Simulation summary

CdH2Se2O8 [P21/c]; r²SCAN + SOC; SOC-induced valence-band spin splitting 0.00 meV; valence-band spin-splitting constant 0.00 eV Å; spin splitting Δ$_{CB}$ 0.00 meV; conduction-band spin-splitting coefficient α 0.00 eV Å
Cs3NaTh2S6 [C2/m]; r²SCAN + SOC; SOC-induced valence-band spin splitting 0.00 meV; valence-band spin-splitting constant 0.00 eV Å; spin splitting Δ$_{CB}$ 0.00 meV; conduction-band spin-splitting coefficient α 0.00 eV Å